BaRa₃F₈ (Pm-3m, No. 221) by HSE06 → cell volume per atom 21.4 A^3/atom
TiMo₂N (P4/nmm, No. 129) by r2SCAN → DOS within ~0.2 eV of E_F 0.574 states/eV per atom
B₂NP (Pmc2₁, No. 26) by PBEsol (remark: doubtful) → average high-frequency dielectric constant 9.630, mean κ_lat (T = 300 K) 149.0 W/(m K), average κ_L at room temperature (isotopically pure) 159.5 W/(m K), directionally averaged long-wavelength refractive index 3.103
Y₂ZnAl (Amm2, No. 38) by HSE06 (remark: doubtful: it includes the strain energy of another functional's geometry) → relative energy vs. the Fm-3m polymorph 37.31 meV atom⁻¹
TaRhPb (F-43m, No. 216), on the lattice of TaRhSn by r2SCAN → average nearest-neighbour interatomic distance 2.668 Å, average Pb-site bond length (4 nearest neighbors) 2.668 Å
fluorite-type PtAl2 (Fm-3m), -2.4% uniaxial strain along [001] by HSE12s (remark: without LO-TO splitting) → highest phonon wavenumber at q = 0 (without LO–TO splitting) 321 1/cm
YNiO3 (R-3c), on the lattice of LaNiO3 by PBEsol → net magnetization 0.12 μB/atom
Ta4Re (R-3m) by HSE06 → DOS within ~0.2 eV of E_F 0.685 states/eV per atom, Voigt–Reuss–Hill shear modulus 82.14 GPa, Young's modulus E in the Hill approximation 221.1 GPa, elastic constant C11 329.8 GPa, elastic constant C12 202.7 GPa, elastic constant C13 174.6 GPa
Pd2NiIn4 (R-3m) by HSE12s+SOC → calculated VBM–CBM gap 0.00 eV
Zn₄SeTe₃ (R-3m, No. 166) by HISS → calculated VBM–CBM gap 0.00 eV
InGaPSb (Pmn2₁, No. 31) by r2SCAN (remark: without LO-TO splitting) → highest phonon wavenumber at q = 0 (without LO–TO splitting) 341 1/cm
CdGa2Te2Se2 (C2) by SevenNet-l3i5 (machine-learned potential) → formation enthalpy -0.50 eV atom⁻¹